Relaxed structures from a DFT study of O on C's site at the Frank partial of interstitial type in C (Fd-3m)

They can include metastable forms and reference structures, such as a clean host or a free molecule. Learned potentials proposed many of the starting structures, and made any amorphous part.

The defect in the dipole's cell (C623O, charge +1, net moment 1 μB), relaxed in r2SCAN:
624
Lattice="13.1884 -13.3421 0.0001 13.2961 13.3421 0.0001 0 0 10.0687" pbc="T T T"
C 16.674 -8.157 0.001
C 16.704 -6.631 0.021
C 12.285 -6.46 0.006
C 18.188 -6.272 0.039
C 9.329 -6.072 0.002
C 13.765 -5.957 0.017
C 18.223 -4.716 0.048
C 9.313 -4.506 0.025
C 13.777 -4.415 0.038
C 19.719 -4.412 0.047
C 10.793 -3.915 0.04
C 15.277 -3.944 0.047
C 15.308 3.939 0.031
C 12.333 4.428 0.041
C 16.787 4.534 0.015
C 12.346 5.967 0.019
C 7.93 6.238 0.047
C 13.821 6.474 0.004
C 9.411 6.618 0.029
C 9.443 8.144 0.009
C 19.776 -2.878 0.081
C 15.298 -2.374 0.065
C 10.783 -2.346 0.07
C 7.781 -1.943 0.079
C 16.808 -1.899 0.06
C 12.291 -1.814 0.072
C 12.296 -0.247 0.099
C 13.794 0.264 0.086
C 13.808 1.832 0.067
C 9.316 1.921 0.119
C 10.816 2.39 0.087
C 15.311 2.372 0.051
C 6.368 2.739 0.088
C 10.839 3.954 0.059
C 6.424 4.317 0.067
C 7.9 4.68 0.064
C 9.325 0.305 0.183
C 7.85 -0.165 0.29
C 5.33 -0.902 1.009
C 3.876 -0.722 1.077
C 3.865 0.713 1.099
C 22.247 0.722 1.14
C 20.797 0.898 1.108
C 12.996 -12.577 1.174
C 15.847 -10.584 1.209
C 11.584 -10.529 1.206
C 13.006 -10.007 1.214
C 8.631 -8.7 1.227
C 13.014 -8.492 1.237
C 10.09 -8.069 1.238
C 14.477 -8.011 1.248
C 7.135 -6.304 1.242
C 7.116 -4.748 1.244
C 4.121 -3.134 1.192
C 21.97 -3.132 1.247
C 23.462 -2.763 1.226
C 5.55 -2.389 1.183
C 23.593 -1.262 1.187
C 22.267 -0.721 1.163
C 2.531 1.259 1.151
C 24.911 1.276 1.176
C 20.543 2.391 1.198
C 4.155 3.113 1.225
C 21.979 3.142 1.207
C 18.992 4.759 1.241
C 18.973 6.318 1.239
C 16.015 8.083 1.231
C 13.095 8.501 1.237
C 17.473 8.711 1.218
C 13.101 10.015 1.214
C 14.522 10.539 1.197
C 14.491 12.074 1.162
C 13.111 12.584 1.175
C 17.394 -8.729 1.258
C 18.916 -6.862 1.305
C 10.072 -6.536 1.257
C 14.496 -6.487 1.27
C 15.984 -6.059 1.283
C 11.546 -5.962 1.269
C 20.43 -4.975 1.306
C 16.008 -4.502 1.301
C 11.541 -4.414 1.292
C 17.508 -4.122 1.312
C 8.567 -4.035 1.287
C 13.039 -3.889 1.301
C 17.564 -2.466 1.325
C 8.535 -2.418 1.327
C 19.065 -2.412 1.32
C 13.047 -2.334 1.322
C 10.036 -1.831 1.339
C 14.569 -1.83 1.327
C 14.583 -0.262 1.333
C 16.128 0.273 1.323
C 11.561 1.849 1.344
C 16.091 1.849 1.304
C 13.068 2.351 1.323
C 17.583 2.401 1.283
C 13.075 3.906 1.302
C 17.548 4.044 1.266
C 8.62 4.087 1.332
C 14.567 4.433 1.286
C 10.108 4.507 1.314
C 5.698 4.928 1.305
C 14.563 5.978 1.265
C 10.133 6.055 1.292
C 11.616 6.494 1.274
C 16.033 6.554 1.251
C 7.207 6.827 1.31
C 11.636 8.015 1.253
C 8.729 8.709 1.271
C 10.06 -0.235 1.402
C 11.557 0.276 1.366
C 7.084 2.092 1.418
C 8.582 2.497 1.369
C 7.119 0.434 1.662
O 19.139 -0.279 1.999
C 5.731 -0.067 2.158
C 20.441 0.116 2.311
C 4.635 1.047 2.346
C 13.67 -12.064 2.435
C 3.357 -2.728 2.438
C 3.25 -1.241 2.368
C 21.49 -1.051 2.414
C 1.86 -0.752 2.407
C 24.264 -0.752 2.44
C 1.853 0.757 2.414
C 24.254 0.76 2.431
C 22.869 1.25 2.413
C 12.442 12.071 2.443
C 13.71 -10.525 2.467
C 10.864 -10.032 2.47
C 15.154 -10.046 2.475
C 10.836 -8.528 2.492
C 15.192 -8.546 2.502
C 16.676 -8.154 2.519
C 12.287 -7.984 2.501
C 7.868 -6.74 2.502
C 16.706 -6.626 2.54
C 12.287 -6.458 2.523
C 9.33 -6.071 2.52
C 13.768 -5.954 2.534
C 9.314 -4.505 2.541
C 6.381 -4.318 2.49
C 6.322 -2.76 2.477
C 21.26 -2.529 2.496
C 4.862 2.518 2.477
C 22.748 2.738 2.458
C 19.783 2.776 2.494
C 15.318 3.93 2.543
C 19.727 4.333 2.496
C 16.797 4.517 2.527
C 21.186 5.064 2.492
C 12.346 5.967 2.535
C 16.779 6.086 2.509
C 13.822 6.473 2.52
C 9.41 6.62 2.549
C 18.24 6.754 2.497
C 13.822 7.998 2.499
C 9.441 8.146 2.53
C 18.217 8.291 2.484
C 10.921 8.547 2.51
C 15.27 8.542 2.484
C 10.959 10.046 2.487
C 15.242 10.045 2.459
C 12.4 10.532 2.471
C 18.19 -6.263 2.563
C 18.221 -4.697 2.576
C 13.782 -4.41 2.554
C 19.704 -4.366 2.585
C 10.795 -3.914 2.556
C 15.286 -3.938 2.565
C 19.753 -2.762 2.586
C 15.319 -2.365 2.582
C 10.786 -2.345 2.585
C 7.781 -1.944 2.596
C 16.849 -1.888 2.606
C 12.299 -1.813 2.586
C 12.311 -0.248 2.606
C 13.829 0.264 2.594
C 13.825 1.828 2.578
C 9.317 1.921 2.635
C 18.333 1.979 2.607
C 10.818 2.389 2.602
C 15.333 2.36 2.565
C 6.368 2.739 2.606
C 10.84 3.954 2.575
C 6.423 4.318 2.586
C 12.334 4.427 2.557
C 7.9 4.682 2.583
C 7.929 6.241 2.568
C 16.857 -0.264 2.652
C 9.326 0.305 2.698
C 7.85 -0.165 2.806
C 18.32 0.31 2.904
C 5.33 -0.902 3.526
C 3.876 -0.722 3.594
C 3.865 0.714 3.616
C 20.804 0.924 3.61
C 12.997 -12.576 3.695
C 15.847 -10.583 3.727
C 11.584 -10.528 3.725
C 13.007 -10.006 3.732
C 8.635 -8.696 3.747
C 4.121 -3.134 3.708
C 23.452 -2.756 3.741
C 5.55 -2.389 3.699
C 23.584 -1.257 3.699
C 22.253 -0.71 3.67
C 22.249 0.731 3.651
C 2.531 1.26 3.669
C 24.913 1.277 3.698
C 20.561 2.41 3.727
C 4.155 3.114 3.742
C 21.986 3.149 3.729
C 16.016 8.082 3.745
C 17.473 8.711 3.735
C 13.101 10.016 3.731
C 14.522 10.539 3.714
C 14.492 12.074 3.681
C 13.112 12.585 3.695
C 17.394 -8.727 3.776
C 13.014 -8.491 3.755
C 10.091 -8.066 3.756
C 14.476 -8.009 3.765
C 18.915 -6.856 3.825
C 10.074 -6.535 3.774
C 14.496 -6.486 3.788
C 7.135 -6.303 3.76
C 15.982 -6.053 3.802
C 11.546 -5.961 3.786
C 20.42 -4.946 3.829
C 7.117 -4.748 3.761
C 16.01 -4.498 3.822
C 11.542 -4.414 3.808
C 17.499 -4.084 3.839
C 8.568 -4.035 3.803
C 13.038 -3.889 3.817
C 21.955 -3.117 3.761
C 8.536 -2.418 3.842
C 13.047 -2.334 3.837
C 14.564 -1.831 3.845
C 16.073 1.859 3.838
C 13.069 2.35 3.835
C 17.562 2.465 3.84
C 13.075 3.905 3.815
C 8.619 4.088 3.849
C 17.535 4.064 3.799
C 14.567 4.432 3.799
C 10.107 4.508 3.83
C 18.99 4.766 3.763
C 5.698 4.932 3.823
C 14.563 5.978 3.779
C 10.132 6.057 3.809
C 18.973 6.32 3.758
C 11.616 6.494 3.791
C 16.034 6.553 3.764
C 7.201 6.842 3.828
C 11.635 8.016 3.77
C 13.094 8.502 3.754
C 8.72 8.722 3.787
C 17.543 -2.477 3.872
C 19.025 -2.077 3.933
C 10.037 -1.831 3.854
C 14.566 -0.259 3.859
C 10.061 -0.235 3.915
C 11.559 0.276 3.877
C 16.071 0.263 3.883
C 11.561 1.849 3.856
C 7.084 2.093 3.934
C 8.581 2.497 3.885
C 7.119 0.434 4.178
C 18.99 -0.362 4.281
C 5.731 -0.067 4.675
C 20.379 0.087 4.762
C 3.25 -1.241 4.885
C 21.472 -1.041 4.913
C 1.861 -0.752 4.925
C 1.853 0.757 4.933
C 4.635 1.047 4.863
C 22.856 1.25 4.932
C 13.67 -12.064 4.954
C 13.71 -10.525 4.985
C 10.863 -10.033 4.989
C 15.154 -10.045 4.992
C 10.836 -8.528 5.01
C 15.192 -8.545 5.019
C 16.676 -8.152 5.036
C 12.286 -7.985 5.019
C 7.868 -6.739 5.02
C 12.286 -6.459 5.04
C 9.33 -6.071 5.037
C 6.381 -4.317 5.007
C 6.323 -2.76 4.994
C 3.357 -2.728 4.955
C 21.246 -2.514 5.016
C 24.253 -0.75 4.956
C 24.245 0.76 4.951
C 4.862 2.518 4.994
C 22.747 2.739 4.979
C 19.778 2.78 5.013
C 19.724 4.337 5.015
C 16.784 4.54 5.047
C 21.186 5.066 5.011
C 16.773 6.096 5.028
C 13.821 6.474 5.035
C 18.238 6.758 5.014
C 13.821 7.998 5.015
C 9.437 8.152 5.045
C 18.217 8.293 5.001
C 10.917 8.55 5.026
C 15.27 8.543 5
C 10.954 10.05 5.002
C 15.242 10.045 4.975
C 12.396 10.534 4.987
C 12.435 12.072 4.96
C 16.705 -6.623 5.057
C 18.188 -6.252 5.079
C 13.764 -5.956 5.051
C 18.215 -4.684 5.093
C 9.313 -4.505 5.058
C 13.776 -4.415 5.072
C 19.688 -4.32 5.104
C 10.794 -3.915 5.073
C 15.273 -3.944 5.085
C 19.742 -2.73 5.126
C 15.294 -2.376 5.108
C 10.784 -2.346 5.101
C 7.781 -1.943 5.113
C 16.794 -1.903 5.139
C 12.293 -1.814 5.101
C 12.297 -0.247 5.12
C 13.796 0.264 5.11
C 13.807 1.833 5.094
C 18.309 1.993 5.121
C 10.816 2.39 5.117
C 15.308 2.372 5.084
C 6.368 2.74 5.123
C 15.306 3.94 5.061
C 10.839 3.954 5.091
C 6.423 4.32 5.102
C 12.332 4.428 5.072
C 7.898 4.685 5.099
C 12.346 5.967 5.051
C 7.926 6.248 5.084
C 9.407 6.624 5.064
C 16.767 -0.278 5.203
C 9.325 0.305 5.214
C 9.316 1.921 5.151
C 7.85 -0.166 5.322
C 18.227 0.215 5.394
C 5.33 -0.901 6.043
C 3.876 -0.722 6.112
C 3.866 0.714 6.134
C 20.756 0.906 6.118
C 12.993 -12.577 6.213
C 15.847 -10.583 6.244
C 11.582 -10.53 6.242
C 13.006 -10.007 6.25
C 4.121 -3.133 6.226
C 5.55 -2.388 6.217
C 23.568 -1.254 6.213
C 22.228 -0.709 6.183
C 22.214 0.727 6.165
C 2.531 1.26 6.186
C 24.905 1.276 6.216
C 20.543 2.4 6.242
C 21.979 3.144 6.247
C 13.1 10.016 6.247
C 14.521 10.539 6.231
C 14.491 12.074 6.197
C 13.109 12.585 6.211
C 8.631 -8.698 6.264
C 17.394 -8.726 6.292
C 13.013 -8.492 6.272
C 10.089 -8.068 6.273
C 14.475 -8.011 6.283
C 18.914 -6.854 6.339
C 10.072 -6.537 6.292
C 14.494 -6.488 6.305
C 7.134 -6.302 6.277
C 15.979 -6.055 6.319
C 11.544 -5.963 6.304
C 20.416 -4.939 6.341
C 7.116 -4.747 6.278
C 16.003 -4.502 6.34
C 11.538 -4.416 6.326
C 8.567 -4.035 6.321
C 13.031 -3.893 6.335
C 21.955 -3.116 6.276
C 23.447 -2.755 6.258
C 16.036 1.869 6.346
C 17.535 2.483 6.337
C 4.155 3.115 6.259
C 13.069 3.908 6.332
C 17.522 4.078 6.308
C 14.559 4.439 6.316
C 10.107 4.508 6.346
C 18.986 4.77 6.279
C 5.697 4.933 6.338
C 14.559 5.982 6.296
C 10.132 6.057 6.324
C 18.971 6.323 6.275
C 11.615 6.495 6.307
C 16.029 6.56 6.282
C 7.199 6.847 6.34
C 11.634 8.016 6.286
C 16.014 8.086 6.263
C 13.094 8.502 6.27
C 8.717 8.724 6.301
C 17.472 8.713 6.252
C 17.491 -4.086 6.359
C 17.521 -2.484 6.397
C 8.535 -2.418 6.36
C 13.035 -2.338 6.356
C 10.034 -1.832 6.371
C 14.538 -1.835 6.364
C 14.515 -0.258 6.373
C 10.057 -0.235 6.432
C 11.547 0.277 6.394
C 15.982 0.263 6.388
C 11.554 1.85 6.374
C 13.056 2.354 6.353
C 8.581 2.497 6.402
C 8.619 4.088 6.365
C 19.007 -2.082 6.491
C 7.084 2.092 6.451
C 7.12 0.434 6.696
C 18.935 -0.372 6.846
C 5.731 -0.067 7.192
C 20.333 0.073 7.299
C 3.25 -1.241 7.402
C 21.455 -1.052 7.435
C 1.86 -0.752 7.441
C 1.852 0.757 7.449
C 4.635 1.047 7.38
C 22.832 1.243 7.448
C 13.669 -12.064 7.469
C 13.71 -10.526 7.502
C 10.86 -10.037 7.506
C 15.154 -10.046 7.509
C 10.834 -8.531 7.527
C 15.192 -8.546 7.536
C 12.285 -7.987 7.536
C 7.866 -6.74 7.537
C 6.38 -4.317 7.524
C 6.323 -2.759 7.511
C 3.356 -2.728 7.472
C 21.249 -2.527 7.535
C 24.248 -0.752 7.469
C 24.232 0.757 7.468
C 4.862 2.518 7.511
C 22.741 2.733 7.495
C 19.767 2.774 7.522
C 19.721 4.335 7.53
C 21.183 5.064 7.527
C 16.769 6.1 7.544
C 18.237 6.76 7.532
C 13.82 7.998 7.532
C 18.216 8.294 7.519
C 10.919 8.548 7.541
C 15.269 8.543 7.518
C 10.955 10.048 7.517
C 15.241 10.045 7.493
C 12.396 10.533 7.503
C 12.433 12.071 7.473
C 16.675 -8.154 7.553
C 16.704 -6.626 7.574
C 12.284 -6.461 7.558
C 18.187 -6.258 7.594
C 9.329 -6.072 7.554
C 13.762 -5.958 7.568
C 18.215 -4.693 7.607
C 9.312 -4.506 7.576
C 13.772 -4.417 7.59
C 19.693 -4.337 7.619
C 10.792 -3.916 7.591
C 15.268 -3.946 7.602
C 15.282 -2.377 7.626
C 10.78 -2.346 7.619
C 7.781 -1.943 7.63
C 16.78 -1.897 7.644
C 12.284 -1.816 7.621
C 12.283 -0.246 7.64
C 13.766 0.264 7.627
C 13.792 1.836 7.611
C 18.248 2.024 7.596
C 10.815 2.39 7.636
C 15.29 2.38 7.598
C 6.368 2.739 7.639
C 15.298 3.946 7.577
C 10.838 3.955 7.609
C 6.423 4.318 7.617
C 12.331 4.428 7.59
C 16.777 4.549 7.56
C 7.899 4.682 7.613
C 12.345 5.968 7.569
C 7.928 6.241 7.596
C 13.82 6.475 7.554
C 9.409 6.621 7.579
C 9.439 8.148 7.559
C 19.753 -2.757 7.65
C 16.663 -0.246 7.659
C 9.325 0.305 7.733
C 9.316 1.921 7.669
C 7.85 -0.165 7.84
C 18.037 0.369 7.862
C 5.33 -0.902 8.561
C 3.876 -0.722 8.628
C 12.993 -12.577 8.726
C 4.121 -3.133 8.743
C 5.55 -2.388 8.734
C 23.575 -1.259 8.725
C 22.236 -0.723 8.7
C 3.866 0.713 8.65
C 22.197 0.713 8.69
C 20.721 0.871 8.653
C 2.531 1.259 8.702
C 24.905 1.275 8.728
C 14.521 10.539 8.748
C 14.49 12.074 8.713
C 13.108 12.584 8.725
C 15.847 -10.584 8.761
C 11.582 -10.531 8.758
C 13.005 -10.008 8.766
C 8.628 -8.703 8.78
C 17.394 -8.729 8.809
C 13.013 -8.493 8.789
C 10.088 -8.071 8.79
C 14.475 -8.011 8.8
C 10.071 -6.538 8.809
C 14.494 -6.488 8.822
C 7.134 -6.302 8.794
C 15.98 -6.057 8.835
C 11.543 -5.964 8.821
C 20.428 -4.974 8.848
C 7.116 -4.747 8.795
C 11.538 -4.417 8.844
C 8.567 -4.035 8.838
C 21.964 -3.13 8.794
C 23.454 -2.761 8.773
C 20.536 2.383 8.757
C 17.526 2.524 8.831
C 4.155 3.113 8.776
C 21.978 3.136 8.759
C 17.517 4.087 8.819
C 14.56 4.437 8.837
C 18.985 4.771 8.793
C 14.56 5.981 8.817
C 10.133 6.056 8.841
C 18.971 6.323 8.791
C 11.616 6.494 8.825
C 16.031 6.557 8.803
C 11.635 8.015 8.803
C 16.014 8.084 8.782
C 13.094 8.501 8.788
C 8.725 8.71 8.816
C 17.472 8.712 8.77
C 13.101 10.015 8.764
C 18.916 -6.864 8.853
C 16.006 -4.503 8.855
C 17.499 -4.093 8.867
C 13.03 -3.894 8.853
C 17.541 -2.486 8.901
C 8.535 -2.418 8.878
C 13.032 -2.34 8.875
C 10.034 -1.832 8.89
C 14.532 -1.837 8.88
C 14.491 -0.259 8.887
C 11.55 0.278 8.917
C 15.924 0.254 8.877
C 11.555 1.851 8.895
C 16.02 1.877 8.857
C 13.059 2.354 8.874
C 8.582 2.497 8.92
C 13.07 3.908 8.853
C 8.62 4.087 8.882
C 10.108 4.507 8.864
C 5.698 4.928 8.854
C 7.206 6.828 8.851
C 19.071 -2.138 9.012
C 10.058 -0.234 8.953
C 7.084 2.092 8.969
C 7.12 0.434 9.213
C 18.135 0.32 9.545
C 19.179 -0.668 9.656
C 5.731 -0.067 9.709
C 3.25 -1.242 9.919
C 20.425 -0.015 9.923
C 4.635 1.047 9.897
C 13.67 -12.065 9.985
C 13.71 -10.526 10.018
C 10.861 -10.036 10.021
C 15.153 -10.047 10.026
C 10.834 -8.531 10.043
C 6.381 -4.317 10.042
C 6.322 -2.76 10.029
C 3.356 -2.728 9.99
C 21.517 -1.077 9.978
C 1.86 -0.752 9.957
C 24.253 -0.754 9.986
C 1.853 0.756 9.965
C 24.241 0.757 9.978
C 22.846 1.243 9.96
C 18.312 1.975 10.02
C 4.862 2.518 10.029
C 22.743 2.732 10.008
C 19.774 2.767 10.02
C 19.723 4.331 10.041
C 21.183 5.062 10.042
C 18.217 8.293 10.036
C 15.27 8.542 10.036
C 10.959 10.046 10.035
C 15.242 10.045 10.01
C 12.399 10.532 10.02
C 12.436 12.071 9.99
C 15.192 -8.547 10.053
C 12.286 -7.987 10.053
C 7.867 -6.741 10.053
C 21.275 -2.559 10.06
C 16.768 -0.268 10.057
C 16.774 6.093 10.067
C 18.239 6.757 10.05
C 13.821 7.998 10.051
C 10.921 8.546 10.059
